First-principles data

At the PBEsol, harmonic level, TaOsSb (F-43m) (element: Sb) shows a one-dimensional root mean square displacement of antimony atoms at 298 K (PBEsol) of 0.060 Å.
According to PBEsol, harmonic, Zn2GaSbN4 (I-4) (element: Sb) has a one-dimensional root mean square displacement of antimony atoms at 298 K (PBEsol) of 0.060 Å.
At the PBEsol, harmonic level, IrSbS (Pca2_1) (element: Sb) shows a one-dimensional root mean square displacement of antimony atoms at 298 K (PBEsol) of 0.058 Å.
According to PBEsol, harmonic, Li3YSb2 (P-3m1) (element: Sb) has a one-dimensional root mean square displacement of antimony atoms at 298 K (PBEsol) of 0.092 Å.
At the PBEsol, harmonic level, LiRh2Sb (Fm-3m) (element: Sb) shows a one-dimensional root mean square displacement of antimony atoms at 298 K (PBEsol) of 0.065 Å.
At the PBEsol, harmonic level, LaPtSb (P6_3mc) (element: Sb) shows a one-dimensional root mean square displacement of antimony atoms at 298 K (PBEsol) of 0.095 Å.